Computed values

When amorphous Si82Ti12Na6 oxide is calculated with r2SCAN+rVV10 (remark: a learned potential made the glass), the density is 2.331 g/cm³, the Young's modulus is 60.843 GPa, the mean coordination of the cations is 4.167, the mean bond length is 1.723 Å and the formation energy is -2.972 eV/atom. We ran r2SCAN+rVV10 on amorphous hafnium titanium zirconium oxide (Hf0.35Ti0.35Zr0.3O2) (remark: a learned potential made the glass) and found that its density is 6.28 g/cm³. We ran r2SCAN+rVV10 on a-Ge–Se–S (6 at.% Ge, 37 at.% Se and 57 at.% S) (remark: a learned potential made the glass) and found that its density is 2.97 g/cm³. When amorphous Al56Ca44 oxynitride with 14% N is calculated with r2SCAN+rVV10 (remark: a learned potential made the glass), the density is 2.973 g/cm³, the Young's modulus is 104.093 GPa, the mean coordination of the cations is 4.876, the mean bond length is 2.111 Å and the formation energy is -2.976 eV/atom.